{"formula": "gaseous GeF2(OH)", "case": "name: difluoro(hydroxo)germanium", "xc": "G0W0@ωB97X-D3(BJ)//ωB97X-D3(BJ)", "remark": "not checked against measurements", "IE of occupied level 1, numbered from the top with degenerate levels merged [eV]": 10.7, "IE of occupied level 2, numbered from the top with degenerate levels merged [eV]": 13.1, "IE of occupied level 3, numbered from the top with degenerate levels merged [eV]": 13.4, "IE of occupied level 4, numbered from the top with degenerate levels merged [eV]": 13.9, "IE of occupied level 5, numbered from the top with degenerate levels merged [eV]": 14.6, "IE of occupied level 6, numbered from the top with degenerate levels merged [eV]": 15.0}
{"formula": "gaseous LaH(OEt)2", "case": "name: diethoxohydridolanthanum", "xc": "G0W0@ωB97X-D3(BJ)//ωB97X-D3(BJ)", "remark": "not checked against measurements", "IE of occupied level 1, numbered from the top with degenerate levels merged [eV]": 8.2, "IE of occupied level 2, numbered from the top with degenerate levels merged [eV]": 9.8, "IE of occupied level 3, numbered from the top with degenerate levels merged [eV]": 9.9, "IE of occupied level 4, numbered from the top with degenerate levels merged [eV]": 12.9, "IE of occupied level 5, numbered from the top with degenerate levels merged [eV]": 13.2, "IE of occupied level 6, numbered from the top with degenerate levels merged [eV]": 13.6}
{"formula": "gaseous Zr(NH2)(NMe2)2", "case": "name: amidobis(dimethylamido)zirconium", "xc": "G0W0@ωB97X-D3(BJ)//ωB97X-D3(BJ)", "remark": "not checked against measurements", "IE of occupied level 1, numbered from the top with degenerate levels merged [eV]": 5.5, "IE of occupied level 2, numbered from the top with degenerate levels merged [eV]": 8.1, "IE of occupied level 3, numbered from the top with degenerate levels merged [eV]": 8.5, "IE of occupied level 4, numbered from the top with degenerate levels merged [eV]": 9.3, "IE of occupied level 5, numbered from the top with degenerate levels merged [eV]": 10.9, "IE of occupied level 6, numbered from the top with degenerate levels merged [eV]": 12.3}
{"formula": "gaseous BHI2", "case": "name: diiodoborane", "xc": "G0W0@ωB97X-D3(BJ)//ωB97X-D3(BJ)", "IE of occupied level 1, numbered from the top with degenerate levels merged [eV]": 9.8, "IE of occupied level 2, numbered from the top with degenerate levels merged [eV]": 10.1, "IE of occupied level 3, numbered from the top with degenerate levels merged [eV]": 11.2, "IE of occupied level 4, numbered from the top with degenerate levels merged [eV]": 12.4, "IE of occupied level 5, numbered from the top with degenerate levels merged [eV]": 13.4, "IE of occupied level 6, numbered from the top with degenerate levels merged [eV]": 16.7}
{"formula": "gaseous Al(CF3)Cl", "case": "name: chloro(trifluoromethyl)aluminium", "xc": "G0W0@ωB97X-D3(BJ)//ωB97X-D3(BJ)", "remark": "not checked against measurements", "IE of occupied level 1, numbered from the top with degenerate levels merged [eV]": 9.2, "IE of occupied level 2, numbered from the top with degenerate levels merged [eV]": 11.9, "IE of occupied level 3, numbered from the top with degenerate levels merged [eV]": 12.4, "IE of occupied level 4, numbered from the top with degenerate levels merged [eV]": 12.6, "IE of occupied level 5, numbered from the top with degenerate levels merged [eV]": 12.6, "IE of occupied level 6, numbered from the top with degenerate levels merged [eV]": 12.8}
{"formula": "gaseous IrCp(C2H4)(CO)", "case": "name: carbonyl(cyclopentadienyl)(ethylene)iridium", "xc": "G0W0@ωB97X-D3(BJ)//ωB97X-D3(BJ)", "remark": "not checked against measurements", "IE of occupied level 1, numbered from the top with degenerate levels merged [eV]": 7.5, "IE of occupied level 2, numbered from the top with degenerate levels merged [eV]": 8.1, "IE of occupied level 3, numbered from the top with degenerate levels merged [eV]": 9.2, "IE of occupied level 4, numbered from the top with degenerate levels merged [eV]": 9.7, "IE of occupied level 5, numbered from the top with degenerate levels merged [eV]": 10.7, "IE of occupied level 6, numbered from the top with degenerate levels merged [eV]": 11.0}
{"formula": "gaseous [ZnBr2]2", "case": "name: zinc dibromide dimer", "xc": "G0W0@ωB97X-D3(BJ)//ωB97X-D3(BJ)", "IE of occupied level 1, numbered from the top with degenerate levels merged [eV]": 10.6}
{"formula": "gaseous Ir(CO)(PF3)", "case": "name: carbonyl(trifluorophosphine)iridium", "xc": "G0W0@ωB97X-D3(BJ)//ωB97X-D3(BJ)", "remark": "not checked against measurements", "IE of occupied level 1, numbered from the top with degenerate levels merged [eV]": 8.1, "IE of occupied level 2, numbered from the top with degenerate levels merged [eV]": 8.6, "IE of occupied level 3, numbered from the top with degenerate levels merged [eV]": 8.9, "IE of occupied level 4, numbered from the top with degenerate levels merged [eV]": 9.0, "IE of occupied level 5, numbered from the top with degenerate levels merged [eV]": 9.5, "IE of occupied level 6, numbered from the top with degenerate levels merged [eV]": 10.0}
{"formula": "gaseous TaF5(NCMe)", "case": "name: (acetonitrile)pentafluorotantalum", "xc": "G0W0@ωB97X-D3(BJ)//ωB97X-D3(BJ)", "remark": "not checked against measurements", "IE of occupied level 1, numbered from the top with degenerate levels merged [eV]": 13.7, "IE of occupied level 2, numbered from the top with degenerate levels merged [eV]": 14.1, "IE of occupied level 3, numbered from the top with degenerate levels merged [eV]": 14.4, "IE of occupied level 4, numbered from the top with degenerate levels merged [eV]": 14.7, "IE of occupied level 5, numbered from the top with degenerate levels merged [eV]": 15.1, "IE of occupied level 6, numbered from the top with degenerate levels merged [eV]": 15.9}
{"formula": "gaseous Ni(CO)(N2)", "case": "name: carbonyl(dinitrogen)nickel", "xc": "G0W0@ωB97X-D3(BJ)//ωB97X-D3(BJ)", "remark": "not checked against measurements", "IE of occupied level 1, numbered from the top with degenerate levels merged [eV]": 7.3, "IE of occupied level 2, numbered from the top with degenerate levels merged [eV]": 7.3, "IE of occupied level 3, numbered from the top with degenerate levels merged [eV]": 7.9, "IE of occupied level 4, numbered from the top with degenerate levels merged [eV]": 15.0, "IE of occupied level 5, numbered from the top with degenerate levels merged [eV]": 15.7, "IE of occupied level 6, numbered from the top with degenerate levels merged [eV]": 16.6}
{"formula": "gaseous CuCp(CNMe)", "case": "name: (cyclopentadienyl)(methyl isocyanide)copper", "xc": "G0W0@ωB97X-D3(BJ)//ωB97X-D3(BJ)", "remark": "not checked against measurements", "IE of occupied level 1, numbered from the top with degenerate levels merged [eV]": 7.1, "IE of occupied level 2, numbered from the top with degenerate levels merged [eV]": 8.8, "IE of occupied level 3, numbered from the top with degenerate levels merged [eV]": 9.3, "IE of occupied level 4, numbered from the top with degenerate levels merged [eV]": 9.7, "IE of occupied level 5, numbered from the top with degenerate levels merged [eV]": 12.2, "IE of occupied level 6, numbered from the top with degenerate levels merged [eV]": 12.3}
{"formula": "gaseous CI2", "case": "name: diiodomethylene", "xc": "G0W0@ωB97X-D3(BJ)//ωB97X-D3(BJ)", "IE of occupied level 1, numbered from the top with degenerate levels merged [eV]": 8.9, "IE of occupied level 2, numbered from the top with degenerate levels merged [eV]": 9.7, "IE of occupied level 3, numbered from the top with degenerate levels merged [eV]": 10.1, "IE of occupied level 4, numbered from the top with degenerate levels merged [eV]": 11.7, "IE of occupied level 5, numbered from the top with degenerate levels merged [eV]": 12.0, "IE of occupied level 6, numbered from the top with degenerate levels merged [eV]": 13.1}